Computed values

1. Sc3NiPd2Ga3 in P-62m: r²SCAN states at the Fermi level per eV per atom of its element (Sc 3d) 1.15, states at the Fermi level per eV per atom of its element (Ni 3d) 0.75, states at the Fermi level per eV per atom of its element (Pd 4d) 0.18, states at the Fermi level per eV per atom of its element (Ga 4s) 0.023, states at the Fermi level per eV per atom of its element (Ga 4p) 0.83
2. Sn2Pd8Sc in Immm: r²SCAN states at the Fermi level per eV per atom of its element (Sc 3d) 0.40, states at the Fermi level per eV per atom of its element (Pd 4d) 0.18, states at the Fermi level per eV per atom of its element (Sn 5s) 0.063, states at the Fermi level per eV per atom of its element (Sn 5p) 0.38
3. CuPd8Sr3 in R3m: r²SCAN states at the Fermi level per eV per atom of its element (Sr 4d) 0.17, states at the Fermi level per eV per atom of its element (Pd 4d) 0.58, states at the Fermi level per eV per atom of its element (Cu 3d) 0.054
4. Ni4MgPr in F-43m: r²SCAN states at the Fermi level per eV per atom of its element (Pr 5d) 0.24, states at the Fermi level per eV per atom of its element (Ni 3d) 0.65
5. TiPdPtCu in I-4m2: r²SCAN states at the Fermi level per eV per atom of its element (Ti 3d) 0.98, states at the Fermi level per eV per atom of its element (Pd 4d) 0.11, states at the Fermi level per eV per atom of its element (Pt 5d) 0.14, states at the Fermi level per eV per atom of its element (Cu 3d) 0.11
6. Ga6RuGd2 in Fm-3m: r²SCAN states at the Fermi level per eV per atom of its element (Gd 5d) 0.59, states at the Fermi level per eV per atom of its element (Gd 4f) 0.056, states at the Fermi level per eV per atom of its element (Ru 4d) 1.55, states at the Fermi level per eV per atom of its element (Ga 4s) 0.039, states at the Fermi level per eV per atom of its element (Ga 4p) 0.26
7. SnIrTe4 in C2/m: r²SCAN+rVV10 states at the Fermi level per eV per atom of its element (Sn 5s) 0.024, states at the Fermi level per eV per atom of its element (Sn 5p) 0.11, states at the Fermi level per eV per atom of its element (Ir 5d) 0.29, states at the Fermi level per eV per atom of its element (Te 5s) 0.013, states at the Fermi level per eV per atom of its element (Te 5p) 0.49
8. CrW6Ti in P4/mmm: r²SCAN states at the Fermi level per eV per atom of its element (Ti 3d) 0.38, states at the Fermi level per eV per atom of its element (W 5d) 0.26, states at the Fermi level per eV per atom of its element (Cr 3d) 0.40
9. Sc3SbTe2 in Immm: r²SCAN+rVV10 states at the Fermi level per eV per atom of its element (Sc 3d) 1.09, states at the Fermi level per eV per atom of its element (Sb 5s) 0.004, states at the Fermi level per eV per atom of its element (Sb 5p) 0.069, states at the Fermi level per eV per atom of its element (Te 5s) 0.006, states at the Fermi level per eV per atom of its element (Te 5p) 0.068
10. PtRhMo2 in Pmm2: r²SCAN states at the Fermi level per eV per atom of its element (Mo 4d) 0.63, states at the Fermi level per eV per atom of its element (Rh 4d) 0.38, states at the Fermi level per eV per atom of its element (Pt 5d) 0.24
11. Y2Ir2O7 in Fd-3m: r²SCAN states at the Fermi level per eV per atom of its element (Y 4d) 0.034, states at the Fermi level per eV per atom of its element (Ir 5d) 0.90, states at the Fermi level per eV per atom of its element (O 2p) 0.11
12. Zr6Pd5Pt in P-1: r²SCAN states at the Fermi level per eV per atom of its element (Zr 4d) 1.01, states at the Fermi level per eV per atom of its element (Pd 4d) 0.22, states at the Fermi level per eV per atom of its element (Pt 5d) 0.23
13. Ir5La2P2 in P4/mmm: r²SCAN states at the Fermi level per eV per atom of its element (La 5d) 0.14, states at the Fermi level per eV per atom of its element (La 4f) 0.028, states at the Fermi level per eV per atom of its element (Ir 5d) 0.26, states at the Fermi level per eV per atom of its element (P 3p) 0.11
14. Hf3Zr2Ge3 in P63/mcm: r²SCAN states at the Fermi level per eV per atom of its element (Hf 5d) 0.50, states at the Fermi level per eV per atom of its element (Zr 4d) 0.67, states at the Fermi level per eV per atom of its element (Ge 4s) 0.006, states at the Fermi level per eV per atom of its element (Ge 4p) 0.074
15. HfPu2NiS5 in Cmc21: r²SCAN states at the Fermi level per eV per atom of its element (Ni 3d) 0.15, states at the Fermi level per eV per atom of its element (Pu 6d) 0.031, states at the Fermi level per eV per atom of its element (Pu 5f) 0.20, states at the Fermi level per eV per atom of its element (Hf 5d) 0.051, states at the Fermi level per eV per atom of its element (S 3p) 0.024
16. Au5Ag2Pt in Pbam: r²SCAN states at the Fermi level per eV per atom of its element (Pt 5d) 0.37, states at the Fermi level per eV per atom of its element (Ag 4d) 0.069, states at the Fermi level per eV per atom of its element (Au 5d) 0.076